First-principles data

At the r2SCAN level, Cd(SH)Cl [Pmn21] shows a density of states effective mass for electrons of 0.32 m_e, an effective density of states in the conduction band at room temperature of 4.6e+18 cm^-3, a spacing of the two lowest CBs of 2.36 eV, a hole eff. mass of 0.87 m_e, a mdh* of 1.5 m_e and an effective DOS Nv (T = 300 K) of 4.6e+19 cm^-3. According to r2SCAN, RbMg2Zn2P3 [R-3m] has a density of states effective mass for electrons of 0.15 m_e, an effective density of states in the conduction band at room temperature of 1.5e+18 cm^-3, a spacing of the two lowest CBs of 2.03 eV, a hole eff. mass of 0.97 m_e, a mdh* of 2.0 m_e and an effective DOS Nv (T = 300 K) of 7e+19 cm^-3. At the r2SCAN+rVV10 level, K2BaCaSb2 [Pmc21] shows a density of states effective mass for electrons of 0.37 m_e, an effective density of states in the conduction band at room temperature of 5.7e+18 cm^-3, a spacing of the two lowest CBs of 0.26 eV, a hole eff. mass of 0.98 m_e, a mdh* of 2.1 m_e and an effective DOS Nv (T = 300 K) of 7.5e+19 cm^-3. At the r2SCAN level, AgAsO4 [C2/c] shows a density of states effective mass for electrons of 5.8 m_e, an effective density of states in the conduction band at room temperature of 3.5e+20 cm^-3, a spacing of the two lowest CBs of 0.06 eV, a hole eff. mass of 3.9 m_e, a mdh* of 5.5 m_e and an effective DOS Nv (T = 300 K) of 3.3e+20 cm^-3. According to r2SCAN, Be2GeCl6 [C2/c] has a density of states effective mass for electrons of 1.8 m_e, an effective density of states in the conduction band at room temperature of 6.3e+19 cm^-3, a spacing of the two lowest CBs of 0.34 eV, a hole eff. mass of 2.0 m_e, a mdh* of 2.6 m_e and an effective DOS Nv (T = 300 K) of 1.1e+20 cm^-3. At the r2SCAN+rVV10 level, BiAuS2 [P1] shows a density of states effective mass for electrons of 0.69 m_e, an effective density of states in the conduction band at room temperature of 1.4e+19 cm^-3, a spacing of the two lowest CBs of 0.88 eV, a hole eff. mass of 0.70 m_e, a mdh* of 1.7 m_e and an effective DOS Nv (T = 300 K) of 5.5e+19 cm^-3. At the r2SCAN+rVV10 level, C5H5NO5S [P212121] shows a density of states effective mass for electrons of 14 m_e, an effective density of states in the conduction band at room temperature of 1.3e+21 cm^-3, a spacing of the two lowest CBs of 0.00 eV, a hole eff. mass of 6.2 m_e, a mdh* of 4.8 m_e and an effective DOS Nv (T = 300 K) of 2.7e+20 cm^-3. At the r2SCAN+rVV10 level, Rb3Tb2TmTe6 [C2/m] shows a density of states effective mass for electrons of 1.3 m_e, an effective density of states in the conduction band at room temperature of 3.8e+19 cm^-3, a spacing of the two lowest CBs of 0.23 eV, a hole eff. mass of 0.52 m_e, a mdh* of 1.0 m_e and an effective DOS Nv (T = 300 K) of 2.7e+19 cm^-3. According to r2SCAN, Li4PbO4 [Cmcm] has a density of states effective mass for electrons of 0.52 m_e, an effective density of states in the conduction band at room temperature of 9.4e+18 cm^-3, a spacing of the two lowest CBs of 1.12 eV, a hole eff. mass of 4.2 m_e, a mdh* of 5.2 m_e and an effective DOS Nv (T = 300 K) of 3e+20 cm^-3. At the r2SCAN+rVV10 level, RbCrTe2 [R3m] shows a density of states effective mass for electrons of 0.84 m_e, an effective density of states in the conduction band at room temperature of 1.9e+19 cm^-3, a separation between the lowest conduction band and the next one of the same spin of 0.64 eV, an opposite-spin CB edge relative to the overall CB minimum of 0.98 eV, a hole eff. mass of 0.89 m_e and a mdh* of 1.8 m_e. At the r2SCAN+rVV10 level, CuInI2Br2 [P1] shows a density of states effective mass for electrons of 0.40 m_e, an effective density of states in the conduction band at room temperature of 6.4e+18 cm^-3, a spacing of the two lowest CBs of 2.10 eV, a hole eff. mass of 2.5 m_e, a mdh* of 3.1 m_e and an effective DOS Nv (T = 300 K) of 1.4e+20 cm^-3. According to r2SCAN+rVV10, CsRbNaAs [P63mc] has a density of states effective mass for electrons of 0.17 m_e, an effective density of states in the conduction band at room temperature of 1.8e+18 cm^-3, a spacing of the two lowest CBs of 1.67 eV, a hole eff. mass of 3.9 m_e, a mdh* of 14 m_e and an effective DOS Nv (T = 300 K) of 1.3e+21 cm^-3. At the r2SCAN level, K2ScIO6 [R-3m] shows a density of states effective mass for electrons of 2.4 m_e, an effective density of states in the conduction band at room temperature of 9.5e+19 cm^-3, a spacing of the two lowest CBs of 1.14 eV, a hole eff. mass of 4.3 m_e, a mdh* of 4.2 m_e and an effective DOS Nv (T = 300 K) of 2.1e+20 cm^-3. According to r2SCAN, NaLi2BP2O8 [P-1] has a density of states effective mass for electrons of 0.58 m_e, an effective density of states in the conduction band at room temperature of 1.1e+19 cm^-3, a spacing of the two lowest CBs of 1.94 eV, a hole eff. mass of 4.8 m_e, a mdh* of 5.1 m_e and an effective DOS Nv (T = 300 K) of 2.9e+20 cm^-3. At the r2SCAN+rVV10 level, LaMg3Bi3 [R-3] shows a density of states effective mass for electrons of 3.3 m_e, an effective density of states in the conduction band at room temperature of 1.5e+20 cm^-3, a spacing of the two lowest CBs of 0.08 eV, a hole eff. mass of 0.43 m_e, a mdh* of 0.94 m_e and an effective DOS Nv (T = 300 K) of 2.3e+19 cm^-3. According to r2SCAN, Ba5Sb2O10 [Cmc21] has a density of states effective mass for electrons of 0.46 m_e, an effective density of states in the conduction band at room temperature of 7.7e+18 cm^-3, a spacing of the two lowest CBs of 0.31 eV, a hole eff. mass of 31 m_e, a mdh* of 17 m_e and an effective DOS Nv (T = 300 K) of 1.8e+21 cm^-3. According to r2SCAN+rVV10, C13H9Cl2N5 [P-1] has a density of states effective mass for electrons of 6.0 m_e, an effective density of states in the conduction band at room temperature of 3.7e+20 cm^-3, a spacing of the two lowest CBs of 0.03 eV, a hole eff. mass of 7.5 m_e, a mdh* of 6.0 m_e and an effective DOS Nv (T = 300 K) of 3.7e+20 cm^-3. According to r2SCAN+rVV10, KMgZnBr5 [C2/c] has a density of states effective mass for electrons of 0.34 m_e, an effective density of states in the conduction band at room temperature of 5e+18 cm^-3, a spacing of the two lowest CBs of 0.70 eV, a hole eff. mass of 2.5 m_e, a mdh* of 4.1 m_e and an effective DOS Nv (T = 300 K) of 2.1e+20 cm^-3. According to r2SCAN+rVV10, Al2GeTe [I-42d] has a density of states effective mass for electrons of 0.78 m_e, an effective density of states in the conduction band at room temperature of 1.7e+19 cm^-3, a spacing of the two lowest CBs of 0.00 eV, a hole eff. mass of 0.40 m_e, a mdh* of 1.4 m_e and an effective DOS Nv (T = 300 K) of 4.2e+19 cm^-3. At the r2SCAN+U level, CoMnPa2O8 [I-4] shows a density of states effective mass for electrons of 4.4 m_e, an effective density of states in the conduction band at room temperature of 2.4e+20 cm^-3, a separation between the lowest conduction band and the next one of the same spin of 0.11 eV, an opposite-spin CB edge relative to the overall CB minimum of 1.79 eV, a hole eff. mass of 2.3 m_e and a mdh* of 2.0 m_e. According to r2SCAN+rVV10, Na2PbI4 [Cmmm] has a density of states effective mass for electrons of 0.97 m_e, an effective density of states in the conduction band at room temperature of 2.4e+19 cm^-3, a spacing of the two lowest CBs of 0.62 eV, a hole eff. mass of 1.3 m_e, a mdh* of 2.5 m_e and an effective DOS Nv (T = 300 K) of 1e+20 cm^-3. At the r2SCAN level, K2BaAm2O7 [I4/mmm] shows a density of states effective mass for electrons of 24 m_e, an effective density of states in the conduction band at room temperature of 2.9e+21 cm^-3, a separation between the lowest conduction band and the next one of the same spin of 0.00 eV, a hole eff. mass of 7.8 m_e, a mdh* of 10 m_e and an effective DOS Nv (T = 300 K) of 8.2e+20 cm^-3. At the r2SCAN+rVV10 level, MoBr6 [R-3] shows a density of states effective mass for electrons of 1.2 m_e, an effective density of states in the conduction band at room temperature of 3.4e+19 cm^-3, a spacing of the two lowest CBs of 0.23 eV, a hole eff. mass of 0.55 m_e, a mdh* of 1.1 m_e and an effective DOS Nv (T = 300 K) of 3e+19 cm^-3. At the r2SCAN+U+rVV10 level, Mg3VBr8 [R-3m] shows a density of states effective mass for electrons of 2.2 m_e, an effective density of states in the conduction band at room temperature of 8.4e+19 cm^-3, a separation between the lowest conduction band and the next one of the same spin of 0.13 eV, a hole eff. mass of 12 m_e, a mdh* of 7.9 m_e and an effective DOS Nv (T = 300 K) of 5.6e+20 cm^-3.